{"formula": "6H-CdI2", "sg": "P-3m1, trigonal", "xc": "LDA", "calculated band gap [eV]": 1.97, "measured": "CdI2 (phase not stated): band gap = 3.5 eV"}